DFT results

Formula; Space group; System; Functional; Remark; Result
Ba2ZrTiO6; P4/mmm; +2.4% uniaxial strain along [001], other dimensions held; PBEsol; -; "energy relative to the unstrained cell 7.038 meV/atom; uniaxial stress, positive in tension 6.782 GPa"
Sn₄S₃Se₄Te; P3m1; -3% uniaxial deformation along [0001]; r²SCAN+D3(BJ); -; mean transverse strain 0.314 %
CdMnS₂; Cm; -1.6% uniaxial deformation along [010]; PBEsol; -; "longest distance from S to its first shell of neighbours 2.519 Å; mean transverse strain 0.591 %"
In₃AlSb₃As; Pm; -; PET-OMat-S (machine-learned potential); -; "shear modulus (Hill average) 21.50 GPa; Young's modulus (Hill average) 55.08 GPa"
GeSSe; P3m1; -; LDA; -; formation energy -0.24 eV/atom
half-Heusler ScPdSb; -; biaxial ε∥ = +2.25%, (110) plane; SevenNet-l3i5+D3(BJ) (machine-learned potential); -; lowest optical phonon at the zone centre (negative if imaginary) 161.0 cm⁻¹
SnGe₂Si₃N₈; Pm; at a pressure of 15 GPa; LDA; -; mean electron effective mass 0.49 m_e
CdZnS2; R3m; -; HSE06@PBE; -; theoretical smallest direct gap 2.375 eV
CuPt-ordered InGaP₂; -; biaxial ε∥ = -1.5%, (0001) plane; PBEsol; -; volume 22.2 Å³/atom
PtCu; P4/mmm; -; PET-OMat-S (machine-learned potential); without LO-TO splitting; highest zone-center phonon frequency 220 cm-1
Ga₄N₃Bi; P4̄m2; -; revPBE; -; density of states within about 0.2 eV of the Fermi level 0.272 states/eV per atom
AlBAs₂; P6̄m2; -; PBE+D3(BJ); -; formation energy 0.68 eV/atom